First-principles data

Compound	Space group	Functional	Shear modulus [GPa]	Young's modulus [GPa]
CdSi2O5	Pbam	r²SCAN	110	284
D022 NbPd3	I4/mmm	r²SCAN	86	229
iron iridium bromide FeIrBr6	C2	r2SCAN+U+rVV10	12	31
copper magnesium tin selenide	I-42m	r2SCAN+rVV10	22	58